Calculations on an O vacancy with added Cl near the interface of amorphous SiO2 on amorphous InGaZnO4 (1.2 Å into the amorphous InGaZnO4 from interface 2) with HISS (remark: one site in one model; an unsure charge correction; not checked against measurements) yield a dissociation energy for release of a free Cl atom, defect charge q = -1 in both initial and final states of 2.92 eV.